Calculated properties

Calculations on Cu3PSb (Pmm2) with PBEsol yield a volume per atom of 16.5 Å³ per atom. With PET-OMat-S (machine-learned potential), we obtain for tin disulfide (SnS2) (Fd-3m) ((001) plane strained biaxially by +2.25%) a volume per atom of 24.9 Å³ per atom. With PET-MAD-S 1.6 (machine-learned potential), we obtain for Hf2Ni3Si4 (Cmce) ((001) plane strained biaxially by +1%) a volume per atom of 13.4 Å³ per atom. With LDA, we obtain for Al3P2As (P3m1) (-1.5% uniaxial strain parallel to [0001]) a volume per atom of 20.6 Å³ per atom. Calculations on K2Li2GeSe4 (Fddd) with r2SCAN yield a volume per atom of 26.7 Å³ per atom. With EAM (force field), we obtain for Co2NiCu (Pmm2) ((001) plane strained biaxially by -2.4%) a volume per atom of 11.0 Å³ per atom. Calculations on ordered W0.75Mo0.25O3 (Pmmm) (+0.5% uniaxial strain parallel to [100]) with CHGNet 0.3.0 (machine-learned potential) yield a volume per atom of 14.4 Å³ per atom. With PBEsol, we obtain for AuCuIn8 (C222) a volume per atom of 23.7 Å³ per atom.